DFT results

We ran r2SCAN on a Sb-for-W substitution (Sb_W) in wolframite nickel tungsten oxide (12.5% Sb) (remark: not the ground state) and found that its net spin moment of the cell is 17 μB and its largest spin moment on one atom is 1.749 μB.
We ran PBEsol+SOC on an As-for-O substitution (As_O) (5-fold site) in hexagonal barium aluminum oxide (space group P6322, #182) (12.5% As) and found that its net spin moment of the cell is 0.997 μB, its largest spin moment on one atom is 0.350 μB and its largest orbital moment on one atom, in size is 0.046 μB.
When a neutral Al vacancy defect (Vac_Al) (site 4 of 4) in monoclinic Al4Ga2N3P3 (space group Cm, #8) (48-atom cell) is calculated with r2SCAN (remark: doubtful), the net spin moment of the cell is 0.333 μB and the largest spin moment on one atom is 0.032 μB.
We ran optB88-vdW on a Pb-for-In substitution (Pb_In) (site 3 of 3) in triclinic AlIn6PSb6 (space group P1, #1) (1 in 12) (remark: doubtful) and found that its net spin moment of the cell is 0.493 μB and its largest spin moment on one atom is 0.033 μB.
We ran r2SCAN+D3(BJ) on Sc substituting for Sr in Ruddlesden-Popper Sr2TiO4 (space group I4/mmm) (1 in 10) (remark: doubtful) and found that its net spin moment of the cell is 0.111 μB and its largest spin moment on one atom is 0.018 μB.
We ran PBEsol on a Ge-for-Al substitution (Ge_Al) (next to 1 As and 3 P) in trigonal AlIn2PAs2 (space group P3m1, #156) (1 in 8) (remark: doubtful: the moment doesn't fit the electron count, so bands are partly filled on this k-mesh) and found that its net spin moment of the cell is 0.701 μB and its largest spin moment on one atom is 0.107 μB.
When an Ir-for-Os substitution (Ir_Os) in monoclinic OsHCl6 (space group C2/m, #12) (1 in 4) is calculated with rVV10, the net spin moment of the cell is 1 μB and the largest spin moment on one atom is 1.542 μB.
We ran PBEsol on a neutral Ga antisite on the Sb site (Ga_Sb) (site 2 of 2) in orthorhombic Al3Ga3As4Sb2 (space group Pmm2, #25) (24-atom cell) (remark: doubtful) and found that its net spin moment of the cell is 0.462 μB and its largest spin moment on one atom is 0.065 μB.